| crystal | system | theory | remark | result |
|---|---|---|---|---|
| a-Al₂O₃/a-InGaZn₄O₇ interface with a nearby oxygen vacancy | 3.8 Å from interface 2 in a-InGaZn₄O₇, coordinated by 1 Ga, 1 In and 1 Zn | TASK | one site in one model; the glass itself may hold the carrier; the defect moves or rebonds away from this site; a nearby site is lower; a lower state of another sort isn't counted; not converged with the cell's size; a lower structure may be missing; the same calculation in HSE06 missed its lab check | Fermi level above the amorphous InGaZn₄O₇ VBM at which charge states +2 and 0 have equal formation energy 0.84 eV |
| a-HfO₂/a-InGaZn₄O₇ interface with a nearby oxygen vacancy | 4.0 Å deep in the a-InGaZn₄O₇ layer measured from interface 1, bonded to 1 In and 3 Zn | HISS | one site in one model; one charge is only metastable; the glass itself may hold the carrier; a nearby site is lower; a lower state of another sort isn't counted; not converged with the cell's size; a lower structure may be missing; the same calculation in HSE06 missed its lab check | Fermi level above the amorphous InGaZn₄O₇ VBM at which charge states +2 and +1 have equal formation energy 3.52 eV |